Crystal & System & Method & Remark & Result \\
\hline
oxygen vacancy near the a-HfO$_{2}$/a-In$_{3}$GaZn$_{2}$O$_{8}$ interface & 0.1 Å into the amorphous HfO2 from interface 1, total charge +2, reaction: H in the O vacancy + H on a nearby anion → the vacancy + H2 & hybrid DFT (HSE06) & one path at one site in one model; not checked against measurements & forward barrier 0.57 eV \\
Pca2_1 HfO$_{2}$:(Al,Si) with 6.25% Al and 3.12% Si on the cation sublattice and 1.56% charge-compensating V_O on the O sublattice & fully relaxed (zero stress), one Hf$_{29}$Al$_{2}$SiO$_{63}$ SQS realization, single ferroelectric domain, Voigt axes 1 ∥ long lattice vector and 3 ∥ P counted from fluorite & DFT (PBEsol) & not checked against measurements & elastic constant C44 70 GPa; elastic constant C55 23 GPa; elastic constant C66 89 GPa \\